Within PBEsol, C substituting for N (site 2 of 4) in Si2GeN4 (P21/m) (1 in 16) is found to have a maximum local spin moment of 0.342 Bohr magnetons.